Calculated properties

Crystal  Method  Remark  Reaction energy (each species adsorbed separately) [eV]
CHCNC(ads) → CHC(ads) + CN(ads) on Ru(10-15)  rev-vdW-DF2  not checked against measurements  -1.74